DFT results

According to DFT (r2SCAN), BiPaO4 (space group R-3m) has an electronic dielectric constant of 6.19, a lowest zone-centre optical mode frequency of 51 cm⁻¹, an ω_max(Γ) with LO–TO splitting of 592 cm⁻¹ and a mean infrared-active phonon frequency of 74 cm⁻¹.
According to DFT (r2SCAN), WO3 (space group Cmcm) has an electronic dielectric constant of 5.16. When WO3 (P21/c) is measured, the electronic permittivity is 5 (300 K).
According to DFT (r2SCAN), AgScS2 (space group Fd-3m) has an electronic dielectric constant of 8.16.
According to hybrid DFT (HSE06), BaPbZr2O6 (space group R3, no. 146) has an electronic dielectric constant of 4.69, a lowest zone-centre optical mode frequency of 34 cm⁻¹ and an ω_max(Γ) with LO–TO splitting of 810 cm⁻¹.
According to DFT (r2SCAN), Na2ZnSnO4 (space group P2/m, no. 10) has an electronic dielectric constant of 3.45, a lowest zone-centre optical mode frequency of 117 cm⁻¹, an ω_max(Γ) with LO–TO splitting of 630 cm⁻¹, an ω_min of the polar optical modes of 117 cm⁻¹ and a birefringence Δn at zero frequency of 0.83.
At the DFT (r2SCAN) level, BaAl2Te4 (space group P4/nbm, no. 125) shows an electronic dielectric constant of 6.19.
According to DFT (r2SCAN), CdSn2Br6 (space group R-3m, no. 166) has an electronic dielectric constant of 4.70.
According to DFT (r2SCAN), orthorhombic NaOH has an electronic dielectric constant of 2.25.
According to hybrid DFT (HSE06), Mg4Nb2O9 (space group P-3c1) has an electronic dielectric constant of 3.63, a lowest zone-centre optical mode frequency of 89 cm⁻¹ and an ω_max(Γ) with LO–TO splitting of 825 cm⁻¹.
According to DFT (r2SCAN), CsHgBr3 (space group P3121) has an electronic dielectric constant of 4.00.
At the DFT (r2SCAN) level, TlLuZrF10 (space group P21, no. 4) shows an electronic dielectric constant of 2.24, a lowest zone-centre optical mode frequency of 27 cm⁻¹ and an ω_max(Γ) with LO–TO splitting of 603 cm⁻¹.
According to DFT (r2SCAN), βII-Li3VO4 has an electronic dielectric constant of 3.06, a lowest zone-centre optical mode frequency of 145 cm⁻¹ and an ω_max(Γ) with LO–TO splitting of 941 cm⁻¹.
According to DFT (r2SCAN), BaTa2O3(AsO4)2 (space group R32, no. 155) has an electronic dielectric constant of 3.67, a lowest zone-centre optical mode frequency of 56 cm⁻¹, an ω_max(Γ) with LO–TO splitting of 1012 cm⁻¹ and a mean infrared-active phonon frequency of 109 cm⁻¹.
At the DFT (r2SCAN) level, scheelite-type BaWO4 (space group I41/a, no. 88) shows an electronic dielectric constant of 3.27, a lowest zone-centre optical mode frequency of 62 cm⁻¹ and an ω_max(Γ) with LO–TO splitting of 938 cm⁻¹.
According to DFT (r2SCAN), low-temperature monoclinic BaBiO3 (space group P21/c, no. 14) has an electronic dielectric constant of 8.40, a lowest zone-centre optical mode frequency of 26 cm⁻¹, an ω_max(Γ) with LO–TO splitting of 568 cm⁻¹ and a mean infrared-active phonon frequency of 138 cm⁻¹. In experiments on BaBiO3 (C2/m), the electronic permittivity is 5.7.
According to DFT (PBEsol), TlCuThTe3 (space group Cmcm, no. 63) has an electronic dielectric constant of 11.59, a lowest zone-centre optical mode frequency of 16 cm⁻¹ and an ω_max(Γ) with LO–TO splitting of 175 cm⁻¹.